According to r²SCAN, a He interstitial (He_i) in ScHf5N6 [C2/m, monoclinic] has a net cell magnetic moment change ΔM for one added He atom of 0.00 μB.
At the r²SCAN level, a He interstitial (He_i) in TiNb3Sn2C2 [P3m1, trigonal] shows a net cell magnetic moment change ΔM for one added He atom of 0.00 μB.
At the r²SCAN level, a He interstitial (He_i) in Mg3NbRh4 [Pmmm, orthorhombic] shows a net cell magnetic moment change ΔM for one added He atom of 0.00 μB.
At the r²SCAN level, a He interstitial (He_i) in NbGe [P213, cubic] shows a net cell magnetic moment change ΔM for one added He atom of 0.00 μB.